Computed values

Within ωB97M-V without VV10//ωB97X-D3(BJ), gaseous SiCl2I (name: dichloroiodosilyl radical) is found to have a dipole moment of 0.60 D.

an isolated O⁰–Si⁰ atom pair (lowest-lying state found, taken as positive with the positive pole at Si) was studied in scalar-relativistic r2SCAN, where its dipole moment (0.1 Å apart) equals 3.92 D, its dipole moment (0.125 Å apart) equals -1.04 D, its dipole moment (0.15 Å apart) equals -1.77 D, its dipole moment (0.2 Å apart) equals -2.14 D, its dipole moment (0.25 Å apart) equals -2.38 D and its dipole moment (0.3 Å apart) equals -3.03 D.

gaseous Ta(NtBu)(NMe2)3 was studied in PBE0-D3(BJ), where its dipole moment equals 1.49 D, its HOMO energy equals -5.67 eV, its calculated HOMO-LUMO gap equals 5.37 eV, its zero-point energy equals 975.5 kJ/mol, its standard entropy at 298 K equals 642 J/(mol K) and its harmonic wavenumber of the strongest infrared band equals 2973 cm-1.

Within ωB97X-D3(BJ), gaseous Al(CH3)2(OOH) is found to have a dipole moment of 1.83 D.

Within ωB97M-V without VV10//ωB97X-D3(BJ), gaseous GeMeF3 (name: trifluoro(methyl)germane) is found to have a dipole moment of 3.77 D.

Within scalar-relativistic r2SCAN, an isolated Tc⁰–Hg⁰ atom pair (lowest-lying state found, taken as positive with the positive pole at Hg) is found to have a dipole moment (1.5 Å apart) of 0.20 D, a dipole moment (1.6 Å apart) of -1.04 D, a dipole moment (1.8 Å apart) of -1.93 D, a dipole moment (2 Å apart) of -0.30 D, a dipole moment (2.2 Å apart) of -0.27 D and a dipole moment (2.4 Å apart) of -0.22 D.

gaseous Ta2(NEt2)4Cl6 (from the crystal with space group P-1, 2 formula units per primitive cell) was studied in rev-vdW-DF2, where its dipole moment equals 0.00 D, its mean Ta-Cl bond length equals 2.487 Å and its mean Ta-N bond length equals 1.969 Å.

Within ωB97M-V without VV10//ωB97X-D3(BJ), gaseous RhCp(CO)(PH3) (name: carbonyl(cyclopentadienyl)(phosphine)rhodium) is found to have a dipole moment of 2.36 D.

Within scalar-relativistic r2SCAN, an isolated pair of neutral Cu and As atoms (lowest electronic state found, positive if the As end is positive) is found to have a dipole moment (0.6 Å apart) of 1.80 D, a dipole moment (0.7 Å apart) of 1.05 D, a dipole moment (0.8 Å apart) of -0.28 D, a dipole moment (0.9 Å apart) of -1.62 D, a dipole moment (1 Å apart) of 0.28 D and a dipole moment (1.1 Å apart) of -0.20 D.

gaseous AsCl2(hmds) (hmds: bis(trimethylsilyl)amido) was studied in PBE0-D3(BJ), where its dipole moment equals 3.56 D, its HOMO energy equals -7.52 eV, its calculated HOMO-LUMO gap equals 6.34 eV, its zero-point energy equals 610.6 kJ/mol, its standard entropy at 298 K equals 609 J/(mol K) and its harmonic wavenumber of the strongest infrared band equals 898 cm-1.

an isolated Ga⁰–I⁰ atom pair (lowest-lying state found, taken as positive with the positive pole at I) was studied in scalar-relativistic r2SCAN, where its dipole moment (0.3 Å apart) equals -1.77 D, its dipole moment (0.35 Å apart) equals -1.57 D, its dipole moment (0.4 Å apart) equals -0.67 D, its dipole moment (0.45 Å apart) equals -0.96 D, its dipole moment (0.5 Å apart) equals -0.91 D and its dipole moment (0.6 Å apart) equals -4.25 D.

Within PBE0-D3(BJ), gaseous V(NtBu)Cl3 is found to have a dipole moment of 4.22 D, a HOMO energy of -8.27 eV, a calculated HOMO-LUMO gap of 4.99 eV, a zero-point energy of 344.6 kJ/mol, a standard entropy at 298 K of 463 J/(mol K) and a harmonic wavenumber of the strongest infrared band of 1320 cm-1.

Within ωB97X-D3(BJ), gaseous CH3SiH2CH2SiH2OC(CH3)O is found to have a dipole moment of 1.75 D.

an isolated pair of neutral Ti and Xe atoms (lowest electronic state found, positive if the Xe end is positive) was studied in scalar-relativistic r2SCAN, where its dipole moment (1.2 Å apart) equals 0.39 D, its dipole moment (1.3 Å apart) equals -0.26 D, its dipole moment (1.4 Å apart) equals -1.03 D, its dipole moment (1.5 Å apart) equals -1.03 D, its dipole moment (1.6 Å apart) equals -0.75 D and its dipole moment (1.8 Å apart) equals -0.07 D.

Within scalar-relativistic r2SCAN, an isolated H⁰–Lu⁰ atom pair (lowest-lying state found, taken as positive with the positive pole at Lu) is found to have a dipole moment (0.07 Å apart) of 0.15 D, a dipole moment (0.1 Å apart) of 0.10 D, a dipole moment (0.125 Å apart) of 0.14 D, a dipole moment (0.15 Å apart) of 0.16 D, a dipole moment (0.2 Å apart) of 0.17 D and a dipole moment (0.25 Å apart) of 0.17 D.

an isolated Br⁰–Rh⁰ atom pair (lowest-lying state found, taken as positive with the positive pole at Rh) was studied in scalar-relativistic r2SCAN, where its dipole moment (0.9 Å apart) equals 0.46 D, its dipole moment (1 Å apart) equals 1.10 D, its dipole moment (1.1 Å apart) equals -0.02 D, its dipole moment (1.2 Å apart) equals -0.07 D, its dipole moment (1.3 Å apart) equals 0.42 D and its dipole moment (1.4 Å apart) equals 0.71 D.

Within scalar-relativistic r2SCAN, an isolated Ni⁰–Sn⁰ atom pair (lowest-lying state found, taken as positive with the positive pole at Sn) is found to have a dipole moment (0.7 Å apart) of -0.46 D, a dipole moment (0.8 Å apart) of -1.19 D, a dipole moment (0.9 Å apart) of -0.68 D, a dipole moment (1 Å apart) of -0.06 D, a dipole moment (1.1 Å apart) of -1.05 D and a dipole moment (1.2 Å apart) of -0.92 D.

gaseous MgCpH (name: (cyclopentadienyl)hydridomagnesium) was studied in ωB97M-V without VV10//ωB97X-D3(BJ), where its dipole moment equals 1.27 D.

Within ωB97X-D3(BJ), gaseous Si(OSiH3)3(SiCl2(CH2CH2CH3)) is found to have a dipole moment of 1.89 D.

gaseous Al(C9H21Si2)3 (C9H21Si2 has SMILES C[Si](C)(C)C=C[CH-][Si](C)(C)C) (from the crystal with space group P-1, 2 formula units per primitive cell) was studied in rev-vdW-DF2, where its dipole moment equals 0.87 D and its mean Al-C bond length equals 1.976 Å.

an isolated C⁰–Hf⁰ atom pair (lowest-lying state found, taken as positive with the positive pole at Hf) was studied in scalar-relativistic r2SCAN, where its dipole moment (0.2 Å apart) equals 0.22 D, its dipole moment (0.25 Å apart) equals 0.81 D, its dipole moment (0.3 Å apart) equals 0.94 D, its dipole moment (0.35 Å apart) equals 0.87 D, its dipole moment (0.4 Å apart) equals 0.62 D and its dipole moment (0.45 Å apart) equals 0.42 D.

an isolated Fe⁰–Ba⁰ atom pair (lowest-lying state found, taken as positive with the positive pole at Ba) was studied in scalar-relativistic r2SCAN, where its dipole moment (0.3 Å apart) equals 2.62 D, its dipole moment (0.35 Å apart) equals 0.99 D, its dipole moment (0.4 Å apart) equals -0.18 D, its dipole moment (0.45 Å apart) equals 0.06 D, its dipole moment (0.5 Å apart) equals -0.48 D and its dipole moment (0.6 Å apart) equals 0.40 D.

gaseous ZnMe2(NH2Me) was studied in PBE0-D3(BJ), where its dipole moment equals 3.77 D, its HOMO energy equals -6.45 eV, its calculated HOMO-LUMO gap equals 5.95 eV, its zero-point energy equals 358.5 kJ/mol, its standard entropy at 298 K equals 415 J/(mol K) and its harmonic wavenumber of the strongest infrared band equals 921 cm-1.

Within PBE0-D3(BJ), gaseous Al(tfac)3 (tfac: trifluoroacetylacetonato) is found to have a dipole moment of 3.73 D, a HOMO energy of -7.40 eV, a calculated HOMO-LUMO gap of 5.07 eV, a zero-point energy of 718.7 kJ/mol, a standard entropy at 298 K of 818 J/(mol K) and a harmonic wavenumber of the strongest infrared band of 1688 cm-1.